DFT results

At the harmonic transition-state theory on RPBE//rev-vdW-DF2 level, the dissociation of adsorbed CH3F into adsorbed CH3 and F on the Ni/Si-terminated NiSi(111) surface (remark: a structure isn't fully relaxed) shows a log10(k_f/s⁻¹) at 200 °C of 6.9, a log10(k_f/s⁻¹) at 300 °C of 7.8, a log10(k_f/s⁻¹) at 400 °C of 8.4, a log10 of the reverse rate constant in s⁻¹ at 300 °C, per site at unit coverages of -16.9 and a base-10 logarithm of the reactive sticking coefficient at 300 °C of -7.3.